First-principles data

[rev-vdW-DF2] uncoated Cu2O(111) substrate, ordered monolayer of the alcohol C10H5F17O (R-OH → RO* + H*, R = 1H,1H,2H,2H-perfluorodecyl, H* on a surface anion), packing density 1.61 molecules/nm², 1 per supercell (remark: this kind of calculation missed its lab check; such changes were mostly too negative; a non-stoichiometric surface may be more stable; protons moved, so the layer isn't quite the equation's product; includes a rearrangement of the surface; the reference surface relaxed to a lower form): work function shift ΔΦ on coating (vacuum-level step, excluding band bending) = -1.03 eV
[BEEF-vdW on rev-vdW-DF2 geometries] unmodified cobalt (0001), ordered monolayer of the amine C6H7N (R-NH2 → RNH2*, R = phenyl), packing density 3.81 molecules/nm², 2 per supercell (remark: this kind of calculation missed its lab check; such changes were mostly too negative): work-function modification Δϕ due to the coating = -1.99 eV
[optB88-vdW on rev-vdW-DF2 geometries] clean (0001) facet of α-phase Al2O3, ordered monolayer of the amine C18H39N (R-NH2 → RNH2*, R = octadecyl), packing density 2.56 molecules/nm², 1 per supercell (remark: this kind of calculation missed its lab check; such changes were mostly too negative): work function shift ΔΦ on coating (vacuum-level step, excluding band bending) = -1.74 eV
[r2SCAN+rVV10 on rev-vdW-DF2 geometries] clean monoclinic HfO2(001), ordered monolayer of the phosphonic acid C11H25O3P (R-PO(OH)2 → RPO3H* + H*, R = undecyl, H* on a surface anion), packing density 2.53 molecules/nm², 2 per supercell (remark: this kind of calculation missed its lab check; such changes were mostly too negative; protons moved, so the layer isn't quite the equation's product; includes a rearrangement of the surface): work function shift ΔΦ on coating (vacuum-level step, excluding band bending) = -1.99 eV
[rev-vdW-DF2] bare monoclinic WO3(001), ordered monolayer of the amine C4H11N (R-NH2 → RNH2*, R = butyl), 1.84 molecules per nm², 1 per cell (remark: this kind of calculation missed its lab check; such changes were mostly too negative): work function shift ΔΦ on coating (vacuum-level step, excluding band bending) = -1.33 eV
[optB88-vdW on rev-vdW-DF2 geometries] unmodified copper (111), ordered monolayer of the carboxylic acid C13H23F3O2 (R-COOH → RCOO* + ½ H2, R = 12,12,12-trifluorododecyl), packing density 4.55 molecules/nm², 1 per supercell (remark: this kind of calculation missed its lab check; such changes were mostly too negative; noisy by about 0.05 eV): work-function modification Δϕ due to the coating = 0.36 eV
[BEEF-vdW on rev-vdW-DF2 geometries] α-cristobalite SiO2(101) (4.9 single silanols/nm²), ordered monolayer of the aminosilane C15H36N2Si (O-H* + R-SiMe2(NMe2) → O-SiMe2R* + HNMe2, R = 11-aminoundecyl), packing density 2.45 molecules/nm², 2 per supercell (remark: this kind of calculation missed its lab check; such changes were mostly too negative): work function shift ΔΦ on coating (vacuum-level step, excluding band bending) = -1.49 eV
[r2SCAN+rVV10 on rev-vdW-DF2 geometries] unmodified gold (111), ordered monolayer of the carboxylic acid C5H10O2 (R-COOH → RCOO* + ½ H2, R = butyl), packing density 4.58 molecules/nm², 1 per supercell (remark: this kind of calculation missed its lab check; such changes were mostly too negative; without the herringbone reconstruction): work-function modification Δϕ due to the coating = -0.76 eV
[optB88-vdW on rev-vdW-DF2 geometries] unmodified tungsten (110), ordered monolayer of the phosphonic acid C12H27O3P (R-PO(OH)2 → RPO3H* + ½ H2, R = dodecyl), packing density 4.04 molecules/nm², 2 per supercell (remark: this kind of calculation missed its lab check; such changes were mostly too negative; noisy by about 0.05 eV): work-function modification Δϕ due to the coating = -2.84 eV
[optB88-vdW on rev-vdW-DF2 geometries] bare Mo(110), ordered monolayer of the sulfonic acid C8H18O3S (R-SO3H → RSO3* + ½ H2, R = octyl), 4.09 molecules per nm², 2 per cell (remark: this kind of calculation missed its lab check; such changes were mostly too negative; noisy by about 0.05 eV): work-function modification Δϕ due to the coating = -2.91 eV
[optB88-vdW on rev-vdW-DF2 geometries] bare TiN(100), ordered monolayer of the phosphonic acid C12H11O3P (R-PO(OH)2 → RPO3H* + ½ H2, R = biphenyl-4-yl), 3.74 molecules per nm², 1 per cell (remark: this kind of calculation missed its lab check; such changes were mostly too negative; noisy by about 0.05 eV): work-function modification Δϕ due to the coating = 0.19 eV
[rev-vdW-DF2] unmodified ruthenium (0001), ordered monolayer of the alkyne C20H38 (R-C≡CH → RCC* + ½ H2, R = octadecyl), packing density 4.54 molecules/nm², 2 per supercell (remark: this kind of calculation missed its lab check; such changes were mostly too negative): work-function modification Δϕ due to the coating = -1.37 eV